Calculated properties

| compound | space group | case | method | remark | Ge 2p core-level shift relative to the perfect crystal [eV] | Ge 2p BE shift due to initial-state effects, relative to the perfect lattice [eV] | final-state relaxation contribution to the Ge 2p BE shift from the perfect-lattice value [eV] |
|---|---|---|---|---|---|---|---|
| diamond-cubic Ge | Fd-3m | As on Ge's site next to C on Ge's site, at the measured lattice, charge -1, atom: Ge with 1 C at 1.95 Å and 3 Ge at 2.44 to 2.51 Å, 1.9 Å from the defect | r²SCAN ΔSCF | such values missed their lab check; one k-point can split like atoms by about 0.3 eV | -0.13 | -0.20 | 0.07 |